DFT results

Formula & Space group & System & Functional & Result \\
\hline
Sc$_3$Sb$_2$Se & Immm & -1.2% [100] uniaxial strain & r²SCAN & lowest zone-centre optic mode frequency (negative when imaginary) 70.81 cm-1 \\
chromium sulfide (Cr$_3$S$_2$) & I4/mmm & - & HSE06+D3(BJ) & density of states within about 0.2 eV of the Fermi energy 0.511 states/eV per atom; VRH shear modulus G 46.53 GPa; E$_{Hill}$ 122.7 GPa; elastic stiffness constant C$_{11}$ 384.9 GPa; elastic stiffness constant C$_{12}$ 84.45 GPa; elastic stiffness constant C$_{13}$ 30.12 GPa \\